DFT results

[r2SCAN with half a core hole] amorphous form of InGaZnO₄, O atom (neighbours Ga at 1.85 Å (which has 4 O), Ga at 1.98 Å (5 O), In at 2.25 Å (5 O); 2.39 Å from the defect) at an O vacancy (charge +2; the missing O was bonded to 2 Ga and 1 Zn; nearest metals Zn at 2.1 Å, Ga at 2.4 Å, Zn at 2.9 Å, Ga at 2.9 Å and In at 3.1 Å) (remark: such values missed their lab check; a learned potential made the glass): defect-induced shift of the same atom's O K-edge onset = -0.14 eV, O K-edge XAS centroid shift vs. the same atom in the defect-free structure = -0.66 eV
[r2SCAN with a full core hole] amorphous In-Ga oxide (In:Ga = 1:2), O atom (neighbours Ga at 1.83 Å (which has 4 O), Ga at 1.85 Å (4 O), In at 2.09 Å (6 O); 3.5 Å from the defect) at an O vacancy (charge +2; the missing O was bonded to 1 In and 2 Ga; nearest metals In at 2.4 Å, Ga at 2.5 Å, Ga at 2.6 Å, Ga at 2.8 Å and Ga at 3.2 Å) (remark: such values missed their lab check; a learned potential made the glass; includes a lasting rearrangement of the glass): defect-induced shift of the same atom's O K-edge onset = -0.52 eV, O K-edge XAS centroid shift vs. the same atom in the defect-free structure = -0.02 eV
[LAK with a full core hole on r2SCAN geometries] amorphous In-Ga-Zn oxide (In:Ga:Zn = 2:3:1), O atom (neighbours Ga at 1.87 Å (which has 6 O), In at 2.08 Å (6 O), In at 2.12 Å (5 O); 3.84 Å from the defect) at an O vacancy (charge +2; the missing O was bonded to 2 In and 2 Zn; nearest metals In at 1.8 Å, Zn at 2.0 Å, Zn at 2.3 Å, In at 3.0 Å and Ga at 3.3 Å) (remark: such values missed their lab check; a learned potential made the glass): defect-induced shift of the same atom's O K-edge onset = 0.03 eV, O K-edge XAS centroid shift vs. the same atom in the defect-free structure = 0.14 eV
[r2SCAN with half a core hole] amorphous multicomponent oxide with In, Ga and Zn cations in a mole ratio of 1:4:1, O atom (of a hydroxyl; neighbours Ga at 1.87 Å (which has 5 O), Ga at 1.98 Å (5 O); H at 0.964 Å; 0.96 Å from the defect) at interstitial H (charge +1; as a hydroxyl; nearest metals Ga at 2.5 Å, Ga at 2.5 Å, Ga at 2.8 Å, Ga at 2.8 Å and In at 3.0 Å) (remark: such values missed their lab check; a learned potential made the glass): defect-induced shift of the same atom's O K-edge onset = 2.60 eV, O K-edge XAS centroid shift vs. the same atom in the defect-free structure = 1.23 eV
[r2SCAN with a full core hole] amorphous multicomponent oxide with In, Ga and Zn cations in a mole ratio of 2:1:1, O atom (neighbours Ga at 1.83 Å (which has 4 O), Zn at 2.04 Å (4 O), In at 2.13 Å (5 O), Zn at 2.32 Å (4 O); 2.01 Å from the defect) at an O vacancy (charge +2; the missing O was bonded to 1 In, 1 Ga and 2 Zn; nearest metals Zn at 1.9 Å, In at 2.4 Å, Zn at 2.8 Å, Ga at 2.8 Å and Ga at 3.6 Å) (remark: such values missed their lab check; a learned potential made the glass; includes a lasting rearrangement of the glass): defect-induced shift of the same atom's O K-edge onset = 0.59 eV, O K-edge XAS centroid shift vs. the same atom in the defect-free structure = -0.40 eV